First-principles data

Si(100)-(2×1), with one Cl on each dimer atom, etch step (*Ge)(*Si)SiCl2 + Cl(g) → (*Si)SiCl3 + *Ge• (Cl• breaking the Si-Ge back bond, from the Si side; once the site has reacted with 1 Cl2; Ge in place of one of the site's Si neighbours), 1.18 nm² cell; r2SCAN+rVV10 (remark: includes the strain of a crowded layer); bond length of the newly formed Si–Cl bond in the product state: 2.05 Å